Computed values

compound  symmetry  functional  valence-band separation E_v1 − E_v2 [eV]
In₆CaTe₁₀  C2  r2SCAN+rVV10  0.13
BiAlCdTe  R3m  r2SCAN+rVV10  0.00
Li₂Cs₂GeCl₆  C2/m  r2SCAN+rVV10  1.40
LiSnCO₇P  P2₁/m  r2SCAN  0.00
AlCdTlF₆  Imma  r2SCAN  0.00
KAcN₄H₈  C2/c  r2SCAN  0.04
post-aragonite SrCO₃  -  r2SCAN  0.00
hexagonal K₂GeF₆  P6₃mc  r2SCAN  0.00
ReTeSCl₄  I4̄  r2SCAN+rVV10  0.00
PdC₆N₄H₈Cl₂  P1̄  r2SCAN+rVV10  0.19
CsGe₂Cl₅  I4/mcm  r2SCAN+rVV10  0.00
C₈H₅ClN₄  P1̄  r2SCAN+rVV10  0.16
SnS₂C₂N₂  P1̄  r2SCAN+rVV10  0.01
Pb₃Li₁₄Rb₂O₁₄  Immm  r2SCAN  0.00
Cs2CaCd2Se4  C2/m  r2SCAN+rVV10  0.03
Ba₂H₃At  P3̄m1  r2SCAN  1.57
Tl3ErSc2Te6  C2/m  r2SCAN+rVV10  0.92
C₃₆H₃₄N₂  P1̄  r2SCAN+rVV10  0.72
LuNaCs₂As₂  Ibam  r2SCAN+rVV10  0.45
BaTeO₃  P2₁  r2SCAN  0.03
BeMgS₂  I4̄2d  r2SCAN  0.01
Ba2MgP2  Cmc21  r2SCAN+rVV10  0.14
Hg₃CaF₈  Pm3̄m  r2SCAN  0.00
Ba2HgTeO6  C2/m  r2SCAN  0.27
C10H11ClN3O4P  P-1  r2SCAN+rVV10  0.06
In₂AgS₃Cl  R3̄m  r2SCAN  0.00
PtCs₂Br₂F₄  I4/mmm  r2SCAN+rVV10  0.00
HfBa₂OS₃  Immm  r2SCAN  0.05
Rb2PoBr2Cl4  I4/m  r2SCAN+rVV10  0.60
C12H11NO6  P-1  r2SCAN+rVV10  0.00
HgCaCs₂Cl₆  Fm3̄m  r2SCAN+rVV10  0.00
AlP₃O₉  P3̄c1  r2SCAN  0.00